{"formula": "CHCHCCO* → CHCHC* + CO* on Ru(10-15)", "xc": "harmonic transition-state theory on rev-vdW-DF2", "remark": "this method missed its lab check on barriers", "log10 of the forward rate constant in s⁻¹ (200 °C)": 7.8, "log10 of the forward rate constant in s⁻¹ (300 °C)": 8.9, "log10 of the forward rate constant in s⁻¹ (400 °C)": 9.6, "log10 of the backward rate constant in s⁻¹ (300 °C, per site at unit coverages)": -0.8}
{"formula": "the reaction BH2OC(CH3)(CHC(CH3)(O))* → BHOC(CH3)(CHC(CH3)(O))* + H* on Mo(321)", "xc": "harmonic transition-state theory on rev-vdW-DF2", "remark": "this method missed its lab check on barriers", "log10 of the forward rate constant in s⁻¹ (200 °C)": 11.5, "log10 of the forward rate constant in s⁻¹ (300 °C)": 11.8, "log10 of the forward rate constant in s⁻¹ (400 °C)": 12.0, "log10 of the backward rate constant in s⁻¹ (300 °C, per site at unit coverages)": 6.0, "log10 of the reaction probability per collision from the gas (300 °C)": 0.0}
{"formula": "dissociation of adsorbed CH3CH(CH2)NCH into adsorbed CH3CH(CH)NCH and H on the Al/Co-terminated CoAl(110) surface", "xc": "harmonic transition-state theory on RPBE//rev-vdW-DF2", "log10 of the forward rate constant in s⁻¹ (200 °C)": 6.9, "log10 of the forward rate constant in s⁻¹ (300 °C)": 8.0, "log10 of the forward rate constant in s⁻¹ (400 °C)": 8.8, "log10 of the backward rate constant in s⁻¹ (300 °C, per site at unit coverages)": 8.0}
{"formula": "*CH3CH → *CH3C + *H over Ir(211)", "xc": "harmonic transition-state theory on RPBE//rev-vdW-DF2", "log10 of the forward rate constant in s⁻¹ (200 °C)": 10.3, "log10 of the forward rate constant in s⁻¹ (300 °C)": 10.8, "log10 of the forward rate constant in s⁻¹ (400 °C)": 11.2, "log10 of the backward rate constant in s⁻¹ (300 °C, per site at unit coverages)": 6.4}
{"formula": "surface reaction Rh(CH2CHCH2)2* + O* ⟶ Rh(CH2CHCH2)* + CH2CH(CH2)O* on the Rh(211) slab", "xc": "harmonic transition-state theory on optB88-vdW//rev-vdW-DF2", "remark": "the same calculation in rev-vdW-DF2 missed its lab check on barriers; the path may rise further; a much lower path may exist; only an estimate, as no saddle converged", "log10 of the forward rate constant in s⁻¹ (200 °C, per site at unit coverages)": -13.2, "log10 of the forward rate constant in s⁻¹ (300 °C, per site at unit coverages)": -8.6, "log10 of the forward rate constant in s⁻¹ (400 °C, per site at unit coverages)": -5.4, "log10 of the backward rate constant in s⁻¹ (300 °C, per site at unit coverages)": -0.3}